cubic AgAuZnAl in No. 216 was studied in r2SCAN, where its CIELAB lightness equals 85, its CIE a* equals 0.00, its b* equals 0.00 and its CIE 1976 a,b chroma equals 0.00.

monoclinic ScAg2Zn2 in No. 8 was studied in r2SCAN, where its CIELAB lightness equals 79, its CIE a* equals 1, its b* equals 12 and its CIE 1976 a,b chroma equals 12.

Within r2SCAN, YPd4Sn in Pbam is found to have a CIELAB lightness of 78, a CIE a* of 2, a b* of 4 and a CIE 1976 a,b chroma of 4.

Within r2SCAN, tetragonal CaPt3Ge in No. 99 is found to have a CIELAB lightness of 82, a CIE a* of 2, a b* of 2 and a CIE 1976 a,b chroma of 3.

Within r2SCAN, Mg3RhSn in Cmcm is found to have a CIELAB lightness of 78, a CIE a* of -4, a b* of -3 and a CIE 1976 a,b chroma of 5.

Within r²SCAN+rVV10, trigonal AuNb2S4 in No. 156 is found to have a CIELAB lightness of 67, a CIE a* of -3, a b* of -4 and a CIE 1976 a,b chroma of 5.

Within r2SCAN, tetragonal PdCu2Ag in No. 123 is found to have a CIELAB lightness of 82, a CIE a* of 1, a b* of 5 and a CIE 1976 a,b chroma of 5.

tetragonal Ga6Al in No. 123 was studied in r2SCAN, where its CIELAB lightness equals 96, its CIE a* equals 0.00, its b* equals 0.00 and its CIE 1976 a,b chroma equals 0.00.